a-SiO2 (4.1 OH/nm²), MoO2Cl2 adsorbed on a full inhibitor layer of hexamethyldisilazane (bound by SiMe3(NHSiMe3) + H* → SiC3H9* + SiC3H11N; 2.8 per nm²), less one molecule per cell,, 1.45 nm² cell, gas at 10 Pa / transition-state theory on r2SCAN+rVV10 (remark: not checked against measurements; one patch of a glass that a learned potential made; the slab has a lower form; with estimated vibrations) / log10 of the equilibrium fractional coverage by the intact molecule, ignoring reactions (400 °C): -9.4
a-HfO2 (6.7 OH/nm²), PH3 adsorbed, 1.19 nm² cell, gas at 10 Pa / transition-state theory on optB88-vdW//r2SCAN+rVV10 (remark: not checked against measurements; one patch of a glass that a learned potential made) / log10 of the equilibrium fractional coverage by the intact molecule, ignoring reactions (250 °C): -5.6
clean (100) surface of TiN, CF3C2H4SH adsorbed, 1.16 nm² cell, gas at 10 Pa / transition-state theory on rev-vdW-DF2//r2SCAN+rVV10 (remark: not checked against measurements) / log10 of the equilibrium fractional coverage by the intact molecule, ignoring reactions (250 °C): -6.5
clean W(110) surface, MoCl5 adsorbed on a full inhibitor layer of 1,2,4-triazole (bound by triazole → C2H3N3*; 2.7 per nm²), 1.48 nm² cell, gas at 10 Pa / transition-state theory on r2SCAN+rVV10 (remark: not checked against measurements; the inhibitors move aside, over an unknown barrier; with estimated vibrations) / log10 of the equilibrium fractional coverage by the intact molecule, ignoring reactions (400 °C): 0.0
clean Cu(111) surface, H2 adsorbed, 0.88 nm² cell, gas at 10 Pa / transition-state theory on optB88-vdW//r2SCAN+rVV10 (remark: not checked against measurements) / log10 of the equilibrium fractional coverage by the intact molecule, ignoring reactions (250 °C): -6.5
bare Ru(0001), RuO4 adsorbed on a full inhibitor layer of trichloro(propyl)silane (bound by Si(nPr)Cl3 → SiC3H7Cl* + 2 Cl*; 1.3 per nm²), less one molecule per cell,, 1.57 nm² cell, gas at 10 Pa / transition-state theory on r2SCAN+rVV10 (remark: not checked against measurements; with estimated vibrations) / log10 of the equilibrium fractional coverage by the intact molecule, ignoring reactions (250 °C): 0.0
a-Al2O3 (7.2 OH/nm²), MoO2Cl2 adsorbed on a full inhibitor layer of methanesulfonic acid (bound by MeSO3H + OH* → CH3SO3* + H2O; 3.6 per nm²), less one molecule per cell,, 1.11 nm² cell, gas at 10 Pa / transition-state theory on rev-vdW-DF2//r2SCAN+rVV10 (remark: not checked against measurements; one patch of a glass that a learned potential made; the slab has a lower form; with estimated vibrations) / log10 of the equilibrium fractional coverage by the intact molecule, ignoring reactions (400 °C): -5.7
a-TiO2 (4.1 OH/nm²), tetrakis(dimethylamido)hafnium adsorbed on a full inhibitor layer of ethanol (bound by EtOH + OH* → C2H5O* + H2O; 4.1 per nm²), less one molecule per cell,, 1.46 nm² cell, gas at 10 Pa / transition-state theory on r2SCAN+rVV10 (remark: not checked against measurements; one patch of a glass that a learned potential made; with estimated vibrations) / log10 of the equilibrium fractional coverage by the intact molecule, ignoring reactions (250 °C): -2.5